Calculations on the reaction [C2H3O2]* + Ru(EtCp)2 → EtCp* + [C2H3O2]Ru(EtCp)* (Ru(EtCp)2 = bis(ethylcyclopentadienyl)ruthenium) at a full inhibitor layer of acetic acid (bound by AcOH + OH* → C2H3O2* + H2O; 5.7 per nm²), less one molecule per cell, on wurtzite-type CoO(0001) surface with a bridging OH coverage of 5.7 nm⁻² (model of the native oxide of Co) (1.40 nm² periodic slab model) with optB88-vdW//r2SCAN+rVV10 (remark: not checked against measurements; from a constrained structure, not a true saddle; this method nearly closes the oxide's gap) yield a transition-state level, with the zero of energy at the separated reactants of 3.64 eV and an activation energy from the adsorbed state of 4.64 eV.
With r2SCAN+rVV10, we obtain for the reaction HfCp(OMe)3 → C8H13HfO3* + H* (by C-H scission; HfCp(OMe)3 = (cyclopentadienyl)trimethoxohafnium) at a full inhibitor layer of aniline (bound by aniline → C6H6N* + ½ H2; 2.0 per nm²), less one molecule per cell, on clean W(110) surface (1.48 nm² periodic slab model) (remark: not checked against measurements) a transition-state level, with the zero of energy at the separated reactants of -2.42 eV, an activation energy from the adsorbed state of 0.66 eV, an inhibitor-induced shift in transition-state energy (inhibited minus uninhibited surface, each at its best site) of 0.88 eV and a ΔE, separated reactants → adsorbed products of -3.55 eV.
With ωB97M-V//r2SCAN+rVV10, we obtain for the reaction O-H* + MoO2Cl2 → O-MoO2Cl* + HCl at a full inhibitor layer of benzotriazole (bound by benzotriazole + OH* → C6H4N3* + H2O; 2.1 per nm²) on amorphous SiO2 with 4.1×10¹⁴ OH/cm² (1.45 nm² periodic slab model) (remark: not checked against measurements; one patch of a glass that a learned potential made; the slab has a lower form) a transition-state level, with the zero of energy at the separated reactants of 0.34 eV, an activation energy from the adsorbed state of 1.38 eV, a ΔE, separated reactants → adsorbed products of -0.21 eV and a reaction energy between isolated reactants and isolated products of 0.21 eV.
Calculations on the reaction MoCl5 → MoCl4* + Cl* at a full inhibitor layer of bis(dimethylamino)dimethylsilane (bound by SiMe2(NMe2)2 + H* → SiC4H12N* + C2H7N; 2.3 per nm²), less one molecule per cell, on hydroxylated m-ZrO2(-111) slab carrying 4.5 bridging OH per nm² (1.33 nm² periodic slab model) with ωB97M-V//r2SCAN+rVV10 (remark: not checked against measurements; from a constrained structure, not a true saddle) yield a transition-state level, with the zero of energy at the separated reactants of -2.89 eV, an activation energy from the adsorbed state of 1.06 eV and an inhibitor-induced shift in transition-state energy (inhibited minus uninhibited surface, each at its best site) of 0.42 eV.
With rev-vdW-DF2//r2SCAN+rVV10, we obtain for the reaction O-H* + Hf(NMe2)4 → O-Hf(NMe2)3* + HNMe2 (Hf(NMe2)4 = tetrakis(dimethylamido)hafnium) at a full inhibitor layer of trimethoxy(propyl)silane (bound by Si(nPr)(OMe)3 + H* → SiC5H13O2* + CH4O; 2.0 per nm²), less one molecule per cell, on amorphous TiO2 with 4.1×10¹⁴ OH/cm² (1.46 nm² periodic slab model) (remark: not checked against measurements; from a constrained structure, not a true saddle; one patch of a glass that a learned potential made) a transition-state level, with the zero of energy at the separated reactants of -0.70 eV, an activation energy from the adsorbed state of 0.17 eV and an inhibitor-induced shift in transition-state energy (inhibited minus uninhibited surface, each at its best site) of 1.07 eV.
With r2SCAN+rVV10, we obtain for the reaction Si-CH3 + H2O → Si-OH + CH4 of one molecule with one Si-CH3 bond in hydrogenated amorphous silicon carbide (SiC:H) with 42% H (modelled as Si40C44H60) (at one 1.88 Å bond picked as typical, with the attacked Si bonded to 1 H and 3 C, and the leaving C to 3 H and 1 Si at angles of 109°, 111° and 115° to the bond) (remark: barely checked against measurements; the glass is a bond-switching model; probably about 0.2 eV too low, to judge by coupled cluster on molecules) an E(TS) − E(free molecule) − E(empty glass) of 2.32 eV and an activation energy Ea from the lowest-energy pre-reaction state at the bond of 2.30 eV.
With rev-vdW-DF2//r2SCAN+rVV10, we obtain for the reaction O-H* + HfCp2Cl2 → O-Hf(C5H5)2Cl* + HCl (HfCp2Cl2 = dichlorobis(cyclopentadienyl)hafnium) at a full inhibitor layer of aniline (bound by aniline + OH* → C6H6N* + H2O; 4.2 per nm²) on amorphous HfO2 with 6.7×10¹⁴ OH/cm² (1.19 nm² periodic slab model) (remark: not checked against measurements; from a constrained structure, not a true saddle; one patch of a glass that a learned potential made) a transition-state level, with the zero of energy at the separated reactants of 4.11 eV, an activation energy from the adsorbed state of 4.74 eV and an inhibitor-induced shift in transition-state energy (inhibited minus uninhibited surface, each at its best site) of 4.45 eV.
With ωB97M-V//r2SCAN+rVV10, we obtain for the reaction Ru(tmm)(CO)3 → Ru(tmm)(CO)2* + CO (Ru(tmm)(CO)3 = tricarbonyl(trimethylenemethane)ruthenium) at a full inhibitor layer of HCOOH (bound by HCOOH + NH2* → CHO2* + NH3; 4.3 per nm²) on a-Si3N4 with 4.3 NH2/nm² and 4.3 NH/nm² (1.16 nm² periodic slab model) (remark: not checked against measurements; an unconfirmed saddle; its edge-sharing tetrahedra may be unusually reactive; one patch of a glass that a learned potential made; the slab has a lower form) a transition-state level, with the zero of energy at the separated reactants of 0.98 eV, an activation energy from the adsorbed state of 1.65 eV and an inhibitor-induced shift in transition-state energy (inhibited minus uninhibited surface, each at its best site) of 0.13 eV.
Calculations on the reaction N-H* + HfCl4 → N-HfCl3* + HCl on amorphous Si2N2O with 1.7 NH2, 3.4 OH and 3.4 NH per nm² (1.18 nm² cell) with optB88-vdW//r2SCAN+rVV10 (remark: r2SCAN+rVV10 missed its lab check on barriers; a lower path may exist; its edge-sharing tetrahedra may be unusually reactive; one patch of a glass that a learned potential made; the slab has a lower form) yield a transition-state level, with the zero of energy at the separated reactants of -0.24 eV.
Calculations on the reaction [C2H3O2]* + Hf(NMe2)4 → NMe2* + [C2H3O2]Hf(NMe2)3* (Hf(NMe2)4 = tetrakis(dimethylamido)hafnium) at a full inhibitor layer of acetic acid (bound by AcOH + OH* → C2H3O2* + H2O; 5.4 per nm²), less one molecule per cell, on amorphous Al2O3 with 7.2×10¹⁴ OH/cm² (1.11 nm² periodic slab model) with r2SCAN+rVV10 (remark: not checked against measurements; one patch of a glass that a learned potential made; the reference layer relaxed to a lower form; the slab has a lower form) yield a transition-state level, with the zero of energy at the separated reactants of 0.68 eV and an activation energy from the adsorbed state of 1.74 eV.
Calculations on the reaction HfCp(NMe2)3 → C11H22HfN3* + H* (by C-H scission; HfCp(NMe2)3 = (cyclopentadienyl)tris(dimethylamido)hafnium) at a full inhibitor layer of diethyl sulfide (bound by Et2S → C2H5S* + C2H5*; 2.5 per nm²) on clean Ru(0001) surface (1.57 nm² periodic slab model) with optB88-vdW//r2SCAN+rVV10 (remark: not checked against measurements; an unconfirmed saddle; the inhibitors move aside, over an unknown barrier) yield a transition-state level, with the zero of energy at the separated reactants of 0.16 eV, an activation energy from the adsorbed state of 1.26 eV and an inhibitor-induced shift in transition-state energy (inhibited minus uninhibited surface, each at its best site) of 2.33 eV.
With r2SCAN+rVV10, we obtain for the reaction Ru(tmm)(CO)3 → C7H5O3Ru* + H* (by C-H scission; Ru(tmm)(CO)3 = tricarbonyl(trimethylenemethane)ruthenium) at a full inhibitor layer of acetic acid (bound by AcOH → C2H3O* + O* + ½ H2; 3.9 per nm²), less one molecule per cell, on bare Mo(110) (1.54 nm² cell) (remark: not checked against measurements) a transition-state level, with the zero of energy at the separated reactants of 0.33 eV, an activation energy from the adsorbed state of 0.97 eV and an inhibitor-induced shift in transition-state energy (inhibited minus uninhibited surface, each at its best site) of 5.52 eV.
With rev-vdW-DF2//r2SCAN+rVV10, we obtain for the reaction HfCp(NMe2)3 → C11H22HfN3* + H* (by C-H scission; HfCp(NMe2)3 = (cyclopentadienyl)tris(dimethylamido)hafnium) at a full inhibitor layer of butylamine (bound by BuNH2 → C4H10N* + ½ H2; 6.1 per nm²), less one molecule per cell, on clean Cu(111) surface (1.48 nm² periodic slab model) (remark: not checked against measurements; a higher saddle may lie on the way; a surface atom is drawn up, over an unknown barrier; an unconfirmed saddle) a transition-state level, with the zero of energy at the separated reactants of 1.98 eV, an activation energy from the adsorbed state of 2.47 eV and an inhibitor-induced shift in transition-state energy (inhibited minus uninhibited surface, each at its best site) of 2.32 eV.
With rev-vdW-DF2//r2SCAN+rVV10, we obtain for the reaction O-H* + Ru(EtCp)2 → O-Ru(EtCp)* + EtCpH (Ru(EtCp)2 = bis(ethylcyclopentadienyl)ruthenium) at a full inhibitor layer of butylphosphonic acid (bound by BuPO3H2 + OH* → PC4H10O3* + H2O; 4.7 per nm²), less one molecule per cell, on amorphous Ta2O5 with 4.7 OH per nm² (1.27 nm² cell) (remark: not checked against measurements; from a constrained structure, not a true saddle; one patch of a glass that a learned potential made; the reference layer relaxed to a lower form; the slab has a lower form) a transition-state level, with the zero of energy at the separated reactants of 2.60 eV, an activation energy from the adsorbed state of 3.28 eV and an inhibitor-induced shift in transition-state energy (inhibited minus uninhibited surface, each at its best site) of 2.32 eV.
With optB88-vdW//r2SCAN+rVV10, we obtain for the reaction HfCp2Me2 → C12H15Hf* + H* (by C-H scission; HfCp2Me2 = bis(cyclopentadienyl)dimethylhafnium) on bare Pt(111) (1.07 nm² cell) (remark: r2SCAN+rVV10 missed its lab check on barriers; its electronic state is in doubt) a transition-state level, with the zero of energy at the separated reactants of -1.26 eV.
With rev-vdW-DF2 on r2SCAN+rVV10 geometries, we obtain for the reaction B-O + HCl → B-Cl + H-O of one molecule with one B-O bond in BPSG (Si28B6P4O75 model, Si:B:P = 14:3:2) (at a representative 1.36 Å B–O bond, attacked B coordinated by 3 O, leaving O by 1 B and 1 Si, B–O–Si angle 137°) (remark: barely checked against measurements; the glass is a bond-switching model; probably about 0.2 eV too low, to judge by coupled cluster on molecules; the attacked bond doesn't fully break) an E(TS) − E(free molecule) − E(empty glass) of 1.36 eV and an activation energy Ea from the lowest-energy pre-reaction state at the bond of 1.34 eV.
Calculations on the reaction [C2H3O2]* + Ru(tmm)(CO)3 → [C2H3O2]Ru(tmm)(CO)2* + CO (Ru(tmm)(CO)3 = tricarbonyl(trimethylenemethane)ruthenium) at a full inhibitor layer of acetic acid (bound by AcOH → C2H3O2* + ½ H2; 6.8 per nm²), less one molecule per cell, on bare Co(0001) (1.47 nm² cell) with optB88-vdW//r2SCAN+rVV10 (remark: not checked against measurements; from a constrained structure, not a true saddle; the true top may be higher) yield a transition-state level, with the zero of energy at the separated reactants of 1.08 eV and an activation energy from the adsorbed state of 1.94 eV.
Calculations on the reaction [C2H5O]* + MoF6 → F* + [C2H5O]MoF5 at a full inhibitor layer of ethanol (bound by EtOH → C2H5O* + ½ H2; 6.7 per nm²) on bare TiN(100) (1.78 nm² cell) with r2SCAN+rVV10 (remark: not checked against measurements; from a constrained structure, not a true saddle) yield a transition-state level, with the zero of energy at the separated reactants of -0.65 eV.
With rev-vdW-DF2 on r2SCAN+rVV10 geometries, we obtain for the reaction Si-N + HF → Si-F + H-N of one molecule with one Si-N bond in Si-rich a-SiN:H with 13 at.% H (Si52N56H16 model) (at one 1.79 Å bond picked for a low product, with the attacked Si bonded to 3 N and 1 Si, and the leaving N to 3 Si at angles of 111° and 128° to the bond) (remark: barely checked against measurements; the glass is a bond-switching model; probably about 0.2 eV too low, to judge by coupled cluster on molecules; the highest of 2 saddles) an E(TS) − E(free molecule) − E(empty glass) of 0.14 eV and an activation energy Ea from the lowest-energy pre-reaction state at the bond of 0.35 eV.
With PBE0-D3(BJ) on r2SCAN+rVV10 geometries, we obtain for the reaction B-O + HF → B-F + H-O of one molecule with one B-O bond in borosilicate glass (BSG) with 4 B atoms per 15 Si atoms (Si30B8O72 cell) (lowest obtained in a survey of bonds of the same type) (remark: barely checked against measurements; the glass is a bond-switching model; probably about 0.2 eV too low, to judge by coupled cluster on molecules) an E(TS) − E(free molecule) − E(empty glass) of 0.44 eV.
Calculations on the reaction Si-CH3 + HF → Si-F + CH4 of one molecule with one Si-CH3 bond in organosilicate glass (SiCOH) with CH3/Si = 1 (Si22C22O33H66 model) (at a typical Si–C linkage of 1.84 Å, target Si bonded to 3 O and 1 C, leaving C to 3 H and 1 Si, with Si–C–X angles of 109°, 111° and 113°) with r2SCAN+rVV10 (remark: barely checked against measurements; the glass is a bond-switching model; probably about 0.2 eV too low, to judge by coupled cluster on molecules) yield an E(TS) − E(free molecule) − E(empty glass) of 1.40 eV and an activation energy Ea from the lowest-energy pre-reaction state at the bond of 1.84 eV.
With rev-vdW-DF2//r2SCAN+rVV10, we obtain for the reaction Si-H* + Hf(MeCp)2Me2 → Si-Me* + HfH(MeCp)2Me (Hf(MeCp)2Me2 = dimethylbis(methylcyclopentadienyl)hafnium) on Si(100)-(2×1), with one H on each dimer atom (1.18 nm² cell) (remark: r2SCAN+rVV10 missed its lab check on barriers) a transition-state level, with the zero of energy at the separated reactants of 0.52 eV.
With RPBE//r2SCAN+rVV10, we obtain for the reaction MoO2(acac)2 → MoO(acac)2* + O* (with further changes of bonds; MoO2(acac)2 = bis(acetylacetonato)dioxomolybdenum) on bare TiSi2 (C54) (001) (1.57 nm² periodic slab model) (remark: r2SCAN+rVV10 missed its lab check on barriers; a higher saddle may lie on the way; other bonds change too; the slab has a lower form) a transition-state level, with the zero of energy at the separated reactants of -2.54 eV and a largest local barrier along the path, from an on-path minimum of 0.02 eV.